Simulation summary

| Crystal | Symmetry | Method | Result |
|---|---|---|---|
| magnesium chromium vanadium oxide Mg₁₄CrVO₁₆ | No. 47 | r2SCAN+U | C11 271 GPa; C12 111 GPa; C13 126 GPa; C22 332 GPa; C23 82.0 GPa; C33 267 GPa |
| silver cobalt fluoride Ag₆CoF₁₂ | No. 2 | r2SCAN+U | C44 15.4 GPa; C55 15.6 GPa; C66 13.8 GPa; C14 6.0 GPa; C15 8.0 GPa; C16 2.0 GPa |
| calcium rhodium iridium germanide Ca₂RhIr₃Ge₄ | No. 115 | r²SCAN | C11 183 GPa; C12 120 GPa; C13 124 GPa; C33 193 GPa; C44 42.0 GPa; C66 54.7 GPa |
| VWMoCr | F-43m | r²SCAN | C11 378 GPa; C12 90.2 GPa; C44 80.8 GPa |
| barium strontium antimonide Ba₅SrSb₄ | No. 12 | r2SCAN+rVV10 | C11 37.3 GPa; C12 25.5 GPa; C13 9.4 GPa; C22 50.4 GPa; C23 18.5 GPa; C33 60.1 GPa |
| Ta-Nb-Ni-Pt compound TaNbNiPt | No. 99 | r²SCAN | C11 283 GPa; C12 213 GPa; C13 177 GPa; C33 341 GPa; C44 106 GPa; C66 109 GPa |
| potassium palladium arsenide K₂PdAs₂ | No. 63 | r2SCAN+rVV10 | C44 18.9 GPa; C55 9.2 GPa; C66 17.8 GPa |
| Ag-Au-Ga compound Ag₄AuGa | No. 38 | r²SCAN | C11 165 GPa; C12 76.1 GPa; C13 77.4 GPa; C22 155 GPa; C23 93.5 GPa; C33 150 GPa |